DFT results

Calculations on ZrTi3C2 (P-3m1) with r2SCAN meta-GGA yield a states at the Fermi level of 0.55 per eV per atom.

With r2SCAN meta-GGA, we obtain for La4MgAg3 (Pmmm) a states at the Fermi level of 0.84 per eV per atom.

With r²SCAN+rVV10, we obtain for Mg6Sb5 (R-3c) a states at the Fermi level of 0.60 per eV per atom.

Calculations on Ca3MgIn (Cmcm) with r2SCAN meta-GGA yield a states at the Fermi level of 0.58 per eV per atom.

With r2SCAN meta-GGA, we obtain for MgRh2Zn6 (C2/m) a states at the Fermi level of 0.31 per eV per atom.

With r2SCAN meta-GGA, we obtain for BaCuSn2 (Cmcm) a states at the Fermi level of 0.44 per eV per atom.

Calculations on Sc4Ta2Ga3N3 (C2/c) with r2SCAN meta-GGA yield a states at the Fermi level of 0.23 per eV per atom.

Calculations on Mg2ZnSi (Amm2) with r2SCAN meta-GGA yield a states at the Fermi level of 0.25 per eV per atom.

With r2SCAN meta-GGA, we obtain for MgAg6In5 (C2/m) a states at the Fermi level of 0.35 per eV per atom.

Calculations on MgTiAu6 (C2/m) with r2SCAN meta-GGA yield a states at the Fermi level of 0.40 per eV per atom.

Calculations on Ra2AmB6O12 (R-3) with r2SCAN meta-GGA yield a states at the Fermi level of 0.046 per eV per atom.

Calculations on NiPd6In (P4/mmm) with r2SCAN meta-GGA yield a states at the Fermi level of 1.00 per eV per atom.

Calculations on Ag2AuAl (I4/mmm) with r2SCAN meta-GGA yield a states at the Fermi level of 0.25 per eV per atom.

Calculations on MgGeP (P-3m1) with r2SCAN meta-GGA yield a states at the Fermi level of 0.056 per eV per atom.

With r2SCAN meta-GGA, we obtain for SrMg2Cu2Sn2 (R-3m) a states at the Fermi level of 0.23 per eV per atom.

Calculations on Ba2Zn3Si (Fmmm) with r2SCAN meta-GGA yield a states at the Fermi level of 0.40 per eV per atom.